monoclinic HfO2 [P2_1/c], osmium-for-hafnium substitution, N↑ − N↓ equivalent to 2 μB at q = +2 and 3 μB at q = +1; HISS (remark: a lower electronic state was found; the carrier changes its orbital on the way; the host also self-traps holes; from an extrapolated curve; such barriers missed their lab check, and real ones can be far lower); classical h⁺ capture barrier (CCD curve crossing, q_initial = +1) 0.00 eV
β-Si3N4 [P6_3/m], rhenium-for-silicon substitution, N↑ − N↓ equivalent to 0 μB at q = -3 and 1 μB at q = -4; DD-r²SCAN (remark: one charge is never the lowest (negative U); an unsure charge correction; such barriers missed their lab check, and real ones can be far lower); classical barrier to electron trapping by the defect in charge state -3, from configuration-coordinate curves 0.03 eV; nonradiative electron capture barrier in the Marcus approximation, charge state -3 before capture 0.01 eV